Simulation summary

Within MACE-MPA-0 (machine-learned potential), pseudobrookite-type Sc2TiO5 (+2.4% (001) biaxial strain) is found to have a total energy per atom referenced to zero strain of 14.16 meV per atom and a mean in-plane normal stress in the tension-positive convention of 7.075 GPa.
InGa3BP5 (R3m, rhombohedral) (-2.25% (11-20) biaxial strain) was studied in DFT (r2SCAN), where its total energy per atom referenced to zero strain equals 12.55 meV per atom and its mean in-plane normal stress in the tension-positive convention equals -4.611 GPa.
Ga3AlTeSe3 (P3m1, trigonal) (+0.5% (0001) biaxial strain) was studied in rev-vdW-DF2, where its total energy per atom referenced to zero strain equals 0.341 meV per atom and its mean in-plane normal stress in the tension-positive convention equals 0.494 GPa.
Within r2SCAN+D3(BJ), Sb2Te3 (antimony tritelluride) (P-3m1, trigonal) (uniaxially strained by +3% along [1-100], zero transverse strain) is found to have a total energy per atom referenced to zero strain of 5.998 meV per atom and a uniaxial stress (tension positive) of 1.913 GPa.